DFT results

1. intermetallic TaV5Rh2 [No. 115], under biaxial strain of +1% in the (001) plane: HSE06 hybrid DFT (remark: doubtful: the average over energy may be far from the value at the Fermi level itself, and can even change the other way) density of states within about 0.2 eV of the Fermi level 0.304 states/eV per atom
2. ordered TiCoPdGa0.5Al0.5 [No. 115]: HSE06 hybrid DFT density of states within about 0.2 eV of the Fermi level 0.196 states/eV per atom, spin polarisation near the Fermi level 62.81 %, largest spin moment on one atom 1.870 μB
3. aluminum bismuth sulfide (AlBiS) [No. 36], under biaxial strain of -2% in the (001) plane: SOGGA volume 26 Å³/atom
4. barium zirconium tin oxide (Ba2ZrSnO6) [No. 123]: DFT (PBEsol) mean electron effective mass 0.31 m_e